[optB88-vdW] SrMoF6 (I4/m, no. 87), +2% axial strain in the [110] direction: density of states within about 0.2 eV of the Fermi energy = 0.891 states/eV per atom, spin polarization near the Fermi level = 100 %, maximum local spin moment = 1.710 Bohr magnetons
[DFT (LDA)] ZrSn3S7Se (P3m1, no. 156), +3.38% [11-20]/[1-100] shear strain: strain energy Es = 3.963 meV/atom, τ = 1.726 GPa